First-principles data

With RPBE on r²SCAN+rVV10 geometries, we obtain for the IrAl/Al₀.₆₇Sc₀.₃₃N/IrAl stack in short circuit ((0001)-oriented wurtzite film, Al-terminated (001) electrodes) (single-domain ordered alloy film of 8 cation planes, less abundant cation in zigzag chains, atomically sharp contacts to CsCl-type IrAl strained to the film) (remark: the same calculation in r2SCAN+rVV10 missed its lab check; the electrode is strained by up to 5.7%; a band edge may be pinned at the Fermi level; includes any change in the interface's bonding) a change in the electron barrier on polarization switching (pointing away from the electrode minus toward it) of -1.14 eV.
With HSE06 (partly with r²SCAN force constants) + T-matrix and Boltzmann transport, we obtain for hydrogen in an interstitial position in beta-trisilicon tetranitride (direction-averaged, q = -1, n_def = 1e20 cm⁻³, carrier-phonon scattering not included) (remark: the same calculation in r2SCAN missed its lab check on dopants that give free carriers; the defect's scattering is probably a little low; this method makes the pure crystal's conductivity far too high) an added thermal resistivity at 300 K of 2.2 m K/kW.
With HSE06-D3(BJ)//r²SCAN+rVV10, we obtain for the reaction [C6H6N]* + Mo(MeCp)(CO)2(NO) → [C6H6N]Mo(MeCp)(CO)(NO)* + CO (Mo(MeCp)(CO)2(NO) = dicarbonyl(methylcyclopentadienyl)(nitrosyl)molybdenum) at a full inhibitor layer of aniline (bound by aniline + OH* → C6H6N* + H2O; 4.5 per nm²) on amorphous Al₂O₃ film surface with an areal OH density of 7.2/nm² (supercell area of 1.11 nm²) (remark: not checked against measurements; from a constrained structure, not a true saddle; one patch of a glass that a learned potential made; the slab has a lower form) a transition-state energy (relative to the separated reactants) of 4.28 eV and an activation barrier (from the adsorbed state) of 4.92 eV.
With DD-r²SCAN, we obtain for Cu on Si's site in alpha-quartz SiO2 in P3221 (net spin 3 μB at charge 0 and 2 μB at charge -1) a mass-weighted displacement ΔQ between the charge states (0/-1) of 3.00 amu^½ Å and a largest displacement of an atom between the charge states (0/-1) of 0.28 Å.
With RPBE-D3//r²SCAN+rVV10, we obtain for SO2 adsorbed on Si(100)-(2×1), with one OH and one H on each dimer, and every OH on the same side of the row (coverage 0.85 per nm², reacted: 2 of its O on 1 Si, inserted into a surface bond, and in the surface 1 Si-Si bond opened) (remark: not checked against measurements; other products may be lower) a reactive adsorption energy from the gas (negative if exothermic) of -1.23 eV.
With r²SCAN + SOC + Boltzmann transport with a constant mean free path, we obtain for YPdZn in #189 (at the r2SCAN equilibrium geometry) (remark: not checked against measurements) a transverse orbital magnetoresistance Δρ/ρ (averaged over three axes, with field times mean free path at 100 T nm) of 2.9 %, a transverse orbital magnetoresistance Δρ/ρ (averaged over three axes, with field times mean free path at 1000 T nm) of 59 %, a longitudinal orbital magnetoresistance Δρ/ρ (averaged over three axes, with field times mean free path at 100 T nm) of 1.7 % and a longitudinal orbital magnetoresistance Δρ/ρ (averaged over three axes, with field times mean free path at 1000 T nm) of 28 %.
Calculations on polar Pca2₁ HfO₂ with cation-site fractions of 12.5% Sc and 12.5% Ta (mechanically free, single SQS configuration Hf₂₄Sc₄Ta₄O₆₄, uniform polarization flip, spacer layers turn polar and polar layers turn into spacers) with r2SCAN (remark: not checked against measurements) yield a switching barrier of 49.8 meV per formula unit, an energy of the reversed state relative to the start, with the dopants left in place of 2.2 meV per formula unit and a spontaneous polarization (half the charge switched along c) of 52.4 μC/cm².
Calculations on [As(C₆H₄O₂)(OH)₄]⁻ in aqueous solution (octahedral, singlet, ligand bound by 2 phenolic O; ligand, in any protonation state: catecholate) with ωB97M-V/SMD//B3LYP-D4 with no outer waters yield a HOMO energy of -7.838 eV, a LUMO energy (may be a diffuse state) of 0.714 eV, a continuum solvation energy of -266.5 kJ/mol and a dipole moment (about the center of mass) of 4.02 D.
Calculations on the gas-phase reaction cyclo[C(CH(CH3)2)CH2CH2C(CH3)CHCH] → cyclo[C(CH(CH3)2)CHCH2C(CH2)CHCH] + H2 with ωB97M-V//PBE0-D3(BJ) (remark: not checked against measurements) yield a reaction enthalpy at 298 K of 124.0 kJ/mol.
Calculations on an N atom (bonded to 3 C; one of 2 alike) of intact adsorbed 1,3-dimethylimidazol-2-ylidene on bare TiN(100) (coverage 0.86 per nm²) with r²SCAN ΔSCF on r²SCAN+rVV10 geometries (remark: not checked against measurements) yield an initial-state part of the N 1s shift (relative to N bonded to 3 C in gaseous IMe, after adding the adsorbate-free surface's work function) of 1.35 eV.
With CCSD(T)//ωB97X-D3(BJ), we obtain for gas-phase SnFI₂ fragmenting into SnFI and atomic iodine (remark: not checked against measurements) a bond dissociation energy at 0 K of 0.75 eV.
With ωB97M-V/SMD//B3LYP-D4, we obtain for the second transition state in the aqueous cleavage of the Si-O bond of Si(OH)3-OPO(OH)2 (a cluster model of phosphosilicate glass) by HF2⁻ (3 further explicit waters, etchant at 1 mol/L, associative path; at this point: Si-O breaks) a Si-O Wiberg bond order (bond to the leaving group) of 0.25, an intrinsic atomic orbital charge on the central Si of 1.94 e and an intrinsic atomic orbital charge on the leaving O of -0.99 e.
With RPBE, we obtain for a native palladium interstitial in Pd₂Al₃ in #164 (remark: the same calculation in r2SCAN missed its lab check on diffusion in compounds) a migration barrier (in the basal plane) of 1.86 eV and an activation energy of diffusion, formation plus migration (in the basal plane, stoichiometric crystal at 300 °C) of 2.36 eV.
With PBEsol, we obtain for B4 AlN with 4.17% P occupancy of the anion site (fully relaxed Al₄₈P₂N₄₆ supercell) (remark: the same calculation in r2SCAN+rVV10 missed its lab check) an electromechanical coupling kt² of 7.2 %.
Calculations on the reaction Hf* + CH3SH(g) → Hf(SCH3)* + H* (on O) at a top Hf atom (originally bonded to 6 O) on unmodified (1̄11) face of monoclinic-phase HfO₂ (cell area 1.31 nm²) with r²SCAN+rVV10 (remark: not checked against measurements) yield a reaction energy of the ligand's uptake of -1.90 eV.
Calculations on a free-standing ZrO₂ slab (parent phase: polar orthorhombic Pca21, orientation: (011), cation layers: 4) (polar axis [001], coverage of 3 H₂O per 38 Å² on each face, with 1 H⁺ per 38 Å² shifted from the positive face to the negative face) with PBEsol on r²SCAN+rVV10 geometries (remark: not checked against measurements; some molecules are loosely bound and turn easily; sensitive to the arrangement of H) yield a vacuum level at the polarization's positive face minus that at its negative face of -0.02 eV.
Calculations on an O atom (bonded to 2 Ga and 1 Zn; 3.26 Å from the defect) at interstitial H (charge +1; as a hydroxyl; nearest metals Ga at 2.3 Å, Ga at 2.5 Å, Zn at 2.7 Å, Ga at 3.3 Å and In at 3.3 Å) in amorphous mixed oxide of indium, gallium and zinc in the atomic proportions 2:1:2 with HSE06 on r²SCAN geometries (remark: such values missed their lab check; a learned potential made the glass; includes a lasting rearrangement of the glass; the sign means little, as η is near 1) yield a quadrupole coupling C_Q of ¹⁷O of 4.59 MHz.
Calculations on the gas-phase dissociative electron attachment e⁻ + AsHEt → AsEt⁻ + H with B2GP-PLYP-D3(BJ)//ωB97X-D3(BJ) (remark: not checked against measurements) yield a thermochemical threshold energy at 0 K of 2.09 eV.
With PBEsol, we obtain for Cl at the Σ13 (510) symmetric tilt grain boundary about [001] in fcc Cu (0.98 nm² per solute atom) (remark: only its sign in r2SCAN was checked against measurements) a Rice-Wang change in the work of separation per solute atom (negative if embrittling) (solute left where the cleavage finds it) of -2.64 eV.
Calculations on an In atom (with a share of the trapped electrons; neighbours O at 2.10, 2.11, 2.28 and 2.30 Å; nearest metal In at 2.80 Å; 2.7 Å from the defect) at interstitial H (charge -1; as a hydroxyl; nearest metals Ga at 2.4 Å, Ga at 2.6 Å, Zn at 2.6 Å, In at 2.7 Å and In at 2.8 Å) in amorphous In-Ga-Zn oxide (In:Ga:Zn = 5:1:3) with LAK ΔSCF on r²SCAN geometries (remark: not checked against measurements; a learned potential made the glass; it may ionize in a larger cell; metals trap two of the electrons, and in HSE06 such forms are almost never as stable as charge +1; includes a lasting rearrangement of the glass; without the cell's charged background, about 0.2 eV higher per unit of positive charge) yield a core-level In 3d binding-energy shift (relative to its element's mean in the defect-free film) of -0.49 eV.
With rev-vdW-DF2, we obtain for MoCl₅ adsorbate on the clean (110) surface of molybdenum (coverage 0.89 per nm², reacted: split into MoCl (on Mo) and 4 × Cl (on Mo), 4 Mo-Cl bonds opened) (remark: the same calculation in r2SCAN+rVV10 missed its lab check; other products may be lower) a reactive adsorption energy from the gas (negative if exothermic) of -8.24 eV.
Calculations on GaN, layered hexagonal, buckling suppressed by constraint, cation-site dopants Ca (25%) and Ta (12.5%) (unstressed, disorder represented by a single Ga₃₀Ca₁₂Ta₆N₄₈ quasirandom cell) with r²SCAN+rVV10 (remark: not checked against measurements) yield a lattice constant a of 3.549 Å and a lattice constant c of 4.586 Å.
Calculations on the Ta(bcc)/Ru(hcp) interface in the (110)/(0001) orientation (lowest-energy of 3 small configurations, bottom to top, 9:11 surface-cell matching, strain up to 0.1%, close-packed rows rotated 5° between crystals, ~50% of atoms randomly swapped between the two interface planes) with r²SCAN + Landauer transport (remark: this method missed its lab check on sharp joins of pure metals; the mixing is imposed, and needn't be stable; may not be converged) yield a specific resistance of 0.987 fΩ m², a mean electron reflection probability (incident from the lower Ta) of 62.9 %, a mean electron reflection probability (incident from the upper Ru) of 62.4 % and a Landauer conductance per area of 0.6348 ×10¹⁵ S/m².
With r2SCAN, we obtain for an In atom (bonded to 5 O; 3.98 Å from the defect) at an O vacancy (charge +2; the missing O was bonded to 4 Zn; nearest metals Zn at 2.2 Å, Zn at 2.3 Å, Zn at 2.5 Å, Zn at 2.6 Å and Zn at 2.7 Å) in amorphous In-Ga-Zn oxide (In:Ga:Zn = 1:3:6) (remark: not checked against measurements; a learned potential made the glass; without the cell's charged background, about 0.2 eV higher per unit of positive charge; with the core hole its sign may differ) an initial-state In 1s binding-energy shift (relative to its element's mean in the defect-free film) of 0.19 eV and an initial-state In 1s binding-energy shift (relative to the same atom without the defect) of 0.13 eV.
Calculations on an I atom (bonded to Si) of intact adsorbed SiH2I2 on Ru(0001), with a quarter layer of O in hcp hollows (2×2) (coverage 0.99 per nm²) with r²SCAN on r²SCAN+rVV10 geometries (remark: at best metastable, as a reacted form is lower) yield a Bader charge of I (ground state) of -0.52 e.
With ωB97M-V/SMD//B3LYP-D4, we obtain for aqueous Si-Ge oxidation by CH3CO3H (SiGe cluster model: SiF₃-GeH₃) (with 3 extra water molecules treated explicitly, 1 mol L⁻¹ etchant, oxidation via a multistep mechanism) (remark: this method missed its lab check; ωB97M-V's barriers for Ge and SiGe are far above those from measured etch rates) a Gibbs energy barrier at 25 °C (largest rise from the reactants or any minimum reached first) of 49.5 kJ/mol, a log10 of the Eyring rate per bond in s⁻¹ (25 °C, 1 mol/L of etchant) of 4.1 and a log10 of the second-order Eyring rate constant per bond in L mol⁻¹ s⁻¹ (25 °C, dilute limit) of 4.1.
With harmonic transition-state theory on optB88-vdW//rev-vdW-DF2, we obtain for the elementary step AlClF₂* → AlClF* + F* on the Al-terminated (110) surface of γ-TiAl (remark: the same calculation in rev-vdW-DF2 missed its lab check on barriers) a log10 of the forward rate constant in s⁻¹ (200 °C) of 5.7, a log10 of the forward rate constant in s⁻¹ (300 °C) of 7.0, a log10 of the forward rate constant in s⁻¹ (400 °C) of 8.0, a log10 of the backward rate constant in s⁻¹ (300 °C, per site at unit coverages) of 10.7 and a log10 of the reaction probability per collision from the gas (300 °C) of 0.0.
Calculations on the gas-phase reaction ZnMe2(SMe2) → ZnMe2 + Me2S with r²SCAN-D4//PBE0-D3(BJ) (remark: not checked against measurements) yield a bond dissociation enthalpy at 298 K of 25.6 kJ/mol.
With PBE0-D3(BJ)//ωB97X-D3(BJ), we obtain for gaseous SiF3(OSiMe3) (name: trifluoro(trimethylsiloxy)silane) (remark: not checked against measurements) a vertical ionization energy of 10.58 eV and an adiabatic ionization energy of 9.62 eV.
Calculations on gas-phase negative ion formation via e⁻ + TiCl₃(NSi₂H₆) → TiCl₂(NSi₂H₆)⁻ + Cl with ωB97M-V//ωB97X-D3(BJ) (remark: not checked against measurements) yield a thermochemical threshold energy at 0 K of 1.95 eV.
Calculations on Si–N bond rupture upon H₃PO₄ attack on the silicon nitride model compound Si(NH₂)(OH)₂-NHSiH₃ in aqueous media (3 added explicit waters, c(etchant) = 1 mol/L, along the associative path) with ωB97M-V/SMD//B3LYP-D4 (remark: this method missed its lab check) yield an electronic energy of the reactant complex relative to the separated reactants of -87.7 kJ/mol, an electronic energy of the first transition state relative to the separated reactants (Si-O forms) of -78.3 kJ/mol, an electronic energy of the first intermediate relative to the separated reactants (adduct) of -116.9 kJ/mol, an electronic energy of the second transition state relative to the separated reactants (H transfer) of -86.3 kJ/mol, an electronic energy of the second intermediate relative to the separated reactants (adduct) of -127.7 kJ/mol and an electronic energy of the third transition state relative to the separated reactants (Si-N breaks) of -93.2 kJ/mol.
Calculations on glide on (001) with slip vector 1/2[110] in Ir (iridium) in #225 with r2SCAN yield a slip vector length of 2.719 Å.